Calculations on the reaction Si-C + HCl → Si-Cl + H-C of one molecule with one Si-C bond in a-SiOC (9 at.% C, H-free, Si42C10O64 supercell) (at one 1.88 Å bond picked for a low transition state, with the attacked Si bonded to 2 O and 2 C, and the leaving C to 4 Si at angles of 87°, 109° and 139° to the bond) with r2SCAN on r2SCAN+rVV10 geometries (remark: barely checked against measurements; the glass is a bond-switching model; probably about 0.2 eV too low, to judge by coupled cluster on molecules) yield an energy of the activated complex relative to the free gas and the bare glass of 1.64 eV and a transition-state energy above the molecule's lowest state beside the bond of 1.83 eV.

Calculations on the reaction Si-H + H2S → Si-SH + H2 of one molecule with one Si-H bond in hydrogenated amorphous silicon carbide (SiC:H) with 42% H (modelled as Si40C44H60) (mean over 3 typical bonds) with r2SCAN+rVV10 (remark: barely checked against measurements; the glass is a bond-switching model; probably about 0.2 eV too low, to judge by coupled cluster on molecules) yield an energy of the activated complex relative to the free gas and the bare glass of 2.50 eV and a transition-state energy above the molecule's lowest state beside the bond of 2.33 eV.

With r2SCAN+rVV10, we obtain for the reaction Ge-Ge + H2S → Ge-SH + H-Ge of one molecule with one Ge-Ge bond in amorphous-phase GeSe (at one 2.6 Å bond picked for a low transition state, with the attacked Ge bonded to 2 Se and 1 Ge, and the leaving Ge to 2 Se and 2 Ge at angles of 103°, 110° and 127° to the bond) (remark: barely checked against measurements; a learned potential made the glass; other bonds change too; probably about 0.2 eV too low, to judge by coupled cluster on molecules; includes a lasting rearrangement of the glass) an energy of the activated complex relative to the free gas and the bare glass of 0.87 eV.

Calculations on the reaction S-S + NH3 → S-NH2 + H-S of one molecule with one S-S bond in amorphous GeS2 (at one 2.02 Å bond picked as typical, with the attacked S bonded to 1 S and 1 Ge, and the leaving S to 1 S and 1 Ge at an angle of 105° to the bond) with rev-vdW-DF2 on r2SCAN+rVV10 geometries (remark: barely checked against measurements; a learned potential made the glass; probably about 0.2 eV too low, to judge by coupled cluster on molecules; the highest of 2 saddles) yield an energy of the activated complex relative to the free gas and the bare glass of 1.99 eV and a transition-state energy above the molecule's lowest state beside the bond of 2.36 eV.